Calculations on Cr3TaCN3 (P3m1) with DFT-PBEsol yield a lattice parameter a of 2.761 Å, a unit cell dimension c of 10.56 Å, a mass density of 9.311 g/cm3, an average nearest-neighbour interatomic distance of 2.038 Å and a shortest nearest-neighbor distance of 2.012 Å.

With PBE+D3(BJ), we obtain for trigonal ordered WSe$_{1.25}$Te$_{0.75}$ (#156) a lattice parameter a of 3.355 Å and a unit cell dimension c of 26.23 Å.

Calculations on a neutral O$_{\mathrm{i}}$ center in tetragonal ordered HfSn$_{0.25}$Ge$_{0.25}$Si$_{0.5}$O$_4$ (#115) (24-atom host supercell, chemical potentials taken from the elemental phases) with DFT-PBEsol yield a formation energy E$_f$ of 1.44 eV.

With PBE+D3, we obtain for the (0 1 0) facet of monoclinic ordered Cd$_{0.5}$Zn$_{0.5}$Se$_{0.75}$Te$_{0.25}$ (#8) (d$_{slab}$ = 8.4 Å) a theoretical energy gap of 1.66 eV.

Calculations on Nb substituting for Hf in HfSiO4 (I41/amd) (12.5% Nb) with DFT-PBE yield a theoretical largest gap near E$_F$ of 3.278 eV and a theoretical electronic gap between occupied and empty levels of 1.166 eV. As measured, undoped HfSiO4 (amorphous) has a band gap of 6.0 eV.

With DFT-r2SCAN, we obtain for rhombohedral ordered In$_{0.5}$Ga$_{0.5}$Se$_{0.5}$Te$_{0.5}$ (#160) (remark: doubtful: it includes the strain energy of another functional's geometry) a ΔH$_f$ of -0.55 eV per atom.

With DFT-PBEsol, we obtain for monoclinic ordered Hf$_{0.5}$Ti$_{0.5}$SnS$_4$ (#12) an isotropic shear modulus μ (Hill approximation) of 26.61 GPa, a Hill Young's modulus E$_H$ of 65.93 GPa, a maximum zone-centre vibrational frequency of the computational cell of 337.2 cm⁻¹, a mixing enthalpy with respect to Imma TiSnS$_4$ and Imma HfSnS$_4$ of 1.855 meV/atom, a Hill-averaged Poisson ratio of 0.239 and a speed of sound (longitudinal, polycrystalline) of 4.154 km s⁻¹.

With DFT-r2SCAN, we obtain for the (110) surface of InN (F-43m) (10.6 Å film) an ionization potential (IP) of 5.33 eV.

With DFT-r2SCAN, we obtain for an Au$_{\mathrm{Ru}}$ center in B2 ruthenium aluminide (substitution level 1/16) a lattice parameter a of 2.990 Å, an avg. dopant–NN distance (8 neighbors) of 2.675 Å and a change in average atomic volume of 0.756 %.

With DFT-PBE, we obtain for the (10$\bar{1}$0) facet of trigonal ordered In$_{0.5}$Ga$_{0.5}$AlO$_3$ (#164) (d$_{slab}$ = 11.0 Å) an E$_{vac}$ − E$_{CBM}$ of 4.20 eV.

With PET-OMat-S (machine-learned potential), we obtain for Ga substituting for Si (11-fold site) in Fe3Al2Si3 (P-1) (1 in 12) a substitution energy E$_{sub}$ of 0.82 eV.

Calculations on a neutral V$_{\mathrm{Mo}}$ center in hexagonal MoNbS$_4$ (#187) (24-atom host supercell, chemical potentials taken from the elemental phases) with SevenNet-0 (machine-learned potential) (remark: doubtful: it includes the strain energy of another functional's geometry) yield a formation energy E$_f$ of 5.84 eV.

Calculations on SnPb3Se4 (Pm-3m) with PET-OMAD-S (machine-learned potential) (remark: doubtful: the cell and its end members may not have kept one structure) yield a mixing enthalpy with respect to Fm$\bar{3}$m SnSe and Fm$\bar{3}$m PbSe of 2.930 meV/atom.

Calculations on a neutral Zn-on-Mg antisite (site 2 of 2) in Mg4ZnO5 (R-3m) (40-atom cell, from the pure elements) with DFT-PBEsol yield a formation energy E$_f$ of 2.84 eV.

With DFT-r2SCAN, we obtain for an O$_{\mathrm{C}}$ center in trigonal ordered Ta$_{1.5}$Nb$_{1.5}$CB$_2$ (#164) (substitution level 1/6) a density of states within about 0.4 eV of the Fermi energy of 0.252 states/eV per atom.

With PBE0@PBE, we obtain for the (1 0 0) facet of β-gallium oxide (d$_{slab}$ = 18.2 Å) a theoretical lowest direct bandgap of 4.409 eV. In the lab, bulk Ga2O3 (β, C2/m) shows a smallest direct gap of 4.9 eV (ARPES).